{"compound": "Ca3WO6", "space_group": "R-3, No. 148", "system": "(11-20) surface", "method": "r²SCAN+U", "remark": "may be polar", "E_surf [J/m²]": 1.8}
{"compound": "Ag2CuSbTe4", "space_group": "I-42m, No. 121", "system": "(111) surface", "method": "r²SCAN+rVV10", "E_surf [J/m²]": 0.4}
{"compound": "SnGe2Si", "space_group": "I-42d", "system": "(102) surface", "method": "DFT (r2SCAN)", "E_surf [J/m²]": 1.1}
{"compound": "BaNi2Ge2", "space_group": "I4/mmm, No. 139", "system": "(102) surface, spin-restricted", "method": "DFT (r2SCAN)", "E_surf [J/m²]": 0.9}
{"compound": "HgCd2", "space_group": "P63/mmc, No. 194", "system": "(10-12) surface", "method": "r²SCAN+rVV10", "E_surf [J/m²]": 0.6}
{"compound": "BaW6Br3Cl11", "space_group": "R3", "system": "(01-12) surface", "method": "DFT (r2SCAN)", "E_surf [J/m²]": 0.1}
{"compound": "Sr4HgMn2O9", "space_group": "P321, No. 150", "system": "(11-21) surface", "method": "r²SCAN+U", "E_surf [J/m²]": 1.0}
{"compound": "Cs9AuO", "space_group": "Cmmm, No. 65", "system": "(021) surface", "method": "DFT (r2SCAN)", "E_surf [J/m²]": 0.1}